Calculated properties

1. Sc2Ru3Sn (Cmmm, orthorhombic): DFT-r2SCAN states at the Fermi level 0.57 per eV per atom
2. YRhAu2 (I-4m2): DFT-r2SCAN states at the Fermi level 0.36 per eV per atom
3. HfOsSi (Ima2): DFT-r2SCAN states at the Fermi level 0.26 per eV per atom
4. Pd2RhTe6 (C2/m, monoclinic): r2SCAN+rVV10 states at the Fermi level 0.32 per eV per atom
5. Zr2Ti3Ir (R-3m, rhombohedral): DFT-r2SCAN states at the Fermi level 1.07 per eV per atom
6. Sr2Ag3InAl4 (P-4m2, tetragonal): DFT-r2SCAN states at the Fermi level 0.43 per eV per atom
7. Ca2TlN (Cmcm, orthorhombic): DFT-r2SCAN states at the Fermi level 0.30 per eV per atom
8. Ca3Pt8Cu (R3m, rhombohedral): DFT-r2SCAN states at the Fermi level 0.61 per eV per atom
9. Y2Pt3AgGe4 (P-4m2, tetragonal): DFT-r2SCAN states at the Fermi level 0.43 per eV per atom
10. Pd2CuIn (Pmmn, orthorhombic): DFT-r2SCAN states at the Fermi level 0.29 per eV per atom
11. YTiZn4 (F-43m, cubic): DFT-r2SCAN states at the Fermi level 0.51 per eV per atom
12. YRh4CuSn2 (R-3m, rhombohedral): DFT-r2SCAN states at the Fermi level 0.34 per eV per atom
13. Ni2Pt8Au (C2/m, monoclinic): DFT-r2SCAN states at the Fermi level 0.83 per eV per atom
14. La2Pd3Al (P63/mmc): DFT-r2SCAN states at the Fermi level 0.88 per eV per atom
15. Mg3Ni (Pnma, orthorhombic): DFT-r2SCAN states at the Fermi level 0.47 per eV per atom
16. Ca4Cr7Al51 (P-3m1): DFT-r2SCAN states at the Fermi level 0.34 per eV per atom
17. Hf3Sn (P63/mmc, hexagonal): DFT-r2SCAN states at the Fermi level 0.68 per eV per atom
18. Pd5S2 (C2/c, monoclinic): DFT-r2SCAN states at the Fermi level 0.54 per eV per atom
19. Sc4Ti2Si3N3 (C2/c): DFT-r2SCAN states at the Fermi level 0.31 per eV per atom
20. Ca2Zn4GeSi3 (P-4m2, tetragonal): DFT-r2SCAN states at the Fermi level 0.17 per eV per atom
21. Yb2FeC4 (Ibam, orthorhombic): DFT-r2SCAN states at the Fermi level 0.74 per eV per atom
22. Sr2RhPt3 (R-3m, rhombohedral): DFT-r2SCAN states at the Fermi level 0.33 per eV per atom
23. Y4Fe4Al (C2/m, monoclinic): DFT-r2SCAN states at the Fermi level 0.52 per eV per atom
24. Ti5CoZn4 (P4/mmm): DFT-r2SCAN states at the Fermi level 0.43 per eV per atom
25. La2Te (Cmcm, orthorhombic): r2SCAN+rVV10 states at the Fermi level 0.87 per eV per atom
26. Ba4SrSn3O12 (Im-3m): DFT-r2SCAN states at the Fermi level 0.53 per eV per atom
27. Au6Ga2Ge (C2/m): DFT-r2SCAN states at the Fermi level 0.30 per eV per atom
28. Pd3PtCu3 (R-3, rhombohedral): DFT-r2SCAN states at the Fermi level 0.83 per eV per atom
29. Ni9CuAl2 (P4/mmm, tetragonal): DFT-r2SCAN states at the Fermi level 0.67 per eV per atom
30. Au2Ga13 (P-1, triclinic): DFT-r2SCAN states at the Fermi level 0.35 per eV per atom
31. Sr5Ni2Sb (I4/mcm): DFT-r2SCAN states at the Fermi level 0.67 per eV per atom
32. MgAg4Zn8 (Pmm2, orthorhombic): DFT-r2SCAN states at the Fermi level 0.27 per eV per atom